DFT results

HfTiO4 [C2/m], (100) surface, 5.0 Å film by DFT-PBEsol → theoretical energy band gap 2.66 eV [experiment: HfTiO4 (orthorhombic, Pbcn): optical gap 3.42 eV (film, as deposited, indirect allowed transition, XPS Hf:Ti 0.48:0.52, optical absorption)]
NaLaOSe [R3m], (11-20) surface, 6.0 Å film by DFT-PBE → theoretical energy band gap 1.75 eV
ordered GaSe0.5S0.5 [Pmn21, No. 31] by DFT (LDA) → theoretical energy band gap 1.09 eV
zirconium carbide (Zr3C2) [R-3c, No. 167], (0001) facet, film 8.0 angstroms in thickness by DFT-PBEsol → theoretical energy band gap 0.00 eV
intermetallic NiAuSn8(010) [C222, No. 21], film 17.5 angstroms in thickness by DFT-PBE → theoretical energy band gap 0.00 eV
Ga5P4Sb [Imm2] by HSE06@PBE → theoretical energy band gap 1.24 eV
CoNiGeSi [P21/m], (001) surface, 17.6 Å film by DFT-PBEsol → theoretical energy band gap 0.00 eV
ordered Mg0.5Zn0.5O(11-20) [R-3m, No. 166], film 8.9 angstroms in thickness by HSE06@PBE → theoretical energy band gap 2.95 eV [experiment: Mg0.5Zn0.5O (alloy): band gap 4.5 eV (film, metastable solid solution)]